{"compound": "Ge vacancy defect near the (001) Ge/GeO2 interface", "system": "5.1 Å into the Ge from interface 1, at a site bonded to 4 Ge", "method": "HSE06", "remark": "one site in one model; not converged with the cell's size; this method missed its lab check", "vertical CTL (-1 → -2) referenced to the Ge VBM [eV]": 0.41, "E(q = -2, geometry of q = -1) − E(q = -2, relaxed geometry) [eV]": 0.18, "vertical CTL (-2 → -1) referenced to the Ge VBM [eV]": 0.09, "E(q = -1, geometry of q = -2) − E(q = -1, relaxed geometry) [eV]": 0.14, "mass-weighted structural difference between the equilibrium geometries in charge states -1 and -2 [amu^½ Å]": 4.3}
{"compound": "Ge vacancy defect near the (001) Ge/HfO2 interface", "system": "4-fold Ge-coordinated site in Ge, 1.8 Å away from interface 1, where the upper Ge(001) face meets HfO2", "method": "HSE06", "remark": "one site in one model; the defect moves or rebonds away from this site; includes a wider rearrangement of the stack; this method missed its lab check; includes rebonding", "vertical CTL (+3 → +2) referenced to the Ge VBM [eV]": 0.46, "E(q = +2, geometry of q = +3) − E(q = +2, relaxed geometry) [eV]": 0.43, "vertical CTL (+2 → +3) referenced to the Ge VBM [eV]": -0.39, "E(q = +3, geometry of q = +2) − E(q = +3, relaxed geometry) [eV]": 0.42, "mass-weighted structural difference between the equilibrium geometries in charge states +3 and +2 [amu^½ Å]": 4.6}